Simulation summary

Task: estimate the TASK result for interstitial C near the interface of Al2O3 on 4H-SiC(0001) (1.7 Å into the 4H-SiC from interface 2, the C face, (000-1), of 4H-SiC against Al2O3, bonded to 2 C at charge +2, bonded to 2 C + 1 Si at charge -2) (remark: one site in one model; a metastable level in HSE06; includes a wider rearrangement of the stack; the defect moves or rebonds away from this site; not converged with the cell's size; the same calculation in HSE06 missed its lab check).
Answer: +2/+1 trap level above the valence band edge of 4H-SiC 1.09 eV and +1/0 trap level above the valence band edge of 4H-SiC 1.13 eV